Ge5Te6 (C2/m, no. 12), (11-1) surface plane | r2SCAN meta-GGA | surface energy: 0.15 J/m2
BaRh2Si9 (C2/c, no. 15), (010) surface plane | r2SCAN meta-GGA (remark: may be polar) | surface energy: 1.25 J/m2
InIr2O6 (P21/m), (100) surface | r2SCAN meta-GGA | surface energy: 1.16 J/m2
In2V2O7 (Fd-3m, no. 227), (211) surface plane | r2SCAN meta-GGA (remark: perhaps lowered by a distortion) | surface energy: 0.80 J/m2
Sc4SbS3 (P63/mmc, no. 194), (10-12) surface plane | r2SCAN meta-GGA | surface energy: 0.89 J/m2
α-Fe2O3 (R-3c, no. 167), (01-12) surface plane | r2SCAN+U | surface energy: 1.32 J/m2 [lab value: Fe2O3 (R-3c): mean surface energy = 1.35 J/m² (300 K)]
Be2GeSiN4 (I-4), (110) surface | r2SCAN+rVV10 | surface energy: 2.76 J/m2
Sr2RhHfO6 (C2/m, no. 12), (111) surface plane | r2SCAN meta-GGA | surface energy: 1.42 J/m2
Ru2MnAl (Fm-3m, no. 225), (100) surface plane | r2SCAN meta-GGA | surface energy: 2.75 J/m2
CsHg3Bi (I4mm, no. 107), (101) surface plane | r2SCAN+rVV10 | surface energy: 0.37 J/m2
SrLa2Ga6 (P6/mmm, no. 191), (11-26) surface plane | r2SCAN meta-GGA | surface energy: 1.09 J/m2
ThIr2Ge2 (P4/nmm, no. 129), (112) surface plane | r2SCAN meta-GGA | surface energy: 1.40 J/m2
TiTe3 (P21/m, no. 11), (100) surface plane | r2SCAN+rVV10 | surface energy: 0.26 J/m2
Hg8Bi (P-1), (01-2) surface | r2SCAN+rVV10 (remark: perhaps lowered by a distortion) | surface energy: 0.52 J/m2
W3Al2Si4 (C2), (001) surface | r2SCAN meta-GGA | surface energy: 2.21 J/m2
Zr8C3O2 (C2/m), (10-1) surface | r2SCAN meta-GGA | surface energy: 1.78 J/m2
Sc3Ni4Ge4 (Immm, no. 71), (001) surface plane, spin-unpolarized | r2SCAN+rVV10 | surface energy: 1.80 J/m2
AgInS2 (Pna21), (010) surface | r2SCAN+rVV10 | surface energy: 0.54 J/m2
BaMg2S3 (Immm, no. 71), (010) surface plane | r2SCAN meta-GGA | surface energy: 0.48 J/m2
Sr2ZrO4 (P42/ncm), (100) surface | r2SCAN meta-GGA | surface energy: 1.05 J/m2
Li2Zr12O25 (P1, no. 1), (001) surface plane | r2SCAN meta-GGA | surface energy: 0.76 J/m2
Ca3Au2Ge3 (Cmcm), (041) surface | r2SCAN meta-GGA (remark: perhaps lowered by a distortion) | surface energy: 0.84 J/m2
Al17O21N3 (P1, no. 1), (011) surface plane | r2SCAN meta-GGA | surface energy: 1.75 J/m2
Sr4Zr3O10 (Fmm2), (010) surface | r2SCAN meta-GGA | surface energy: 0.90 J/m2